formula	case	theory	remark	result
Ru(0001), with a quarter layer of O in hcp hollows (2×2)	surface Ru atom (bonded to O and 9 Ru, and to N of the adsorbate; 1.1 Å below the adsorbate-free surface's top heavy atom; one of 2 alike) beside intact adsorbed benzotriazole, coverage 0.99 per nm²	RPBE ΔSCF on r²SCAN+rVV10 geometries	its lab check passed, but had no case like this	Fermi-referenced Ru 3d5/2 XPS binding energy calibrated to a single measured peak 280.06 eV; Ru 3d5/2 core-level shift with respect to the substrate line 0.07 eV
RuAl(110) (clean surface)	surface Ru atom (bonded to 6 Al and 4 Ru, and to S of the adsorbate; 0.1 Å above the adsorbate-free surface's top heavy atom; one of 2 alike) beside intact adsorbed SO2, coverage 1.00 × 10¹⁴ cm⁻²	PBEsol ΔSCF on r²SCAN+rVV10 geometries	its lab check passed, but had no case like this; its calibration, in a metal, may not carry over	Fermi-referenced Ru 3d5/2 XPS binding energy calibrated to a single measured peak 278.85 eV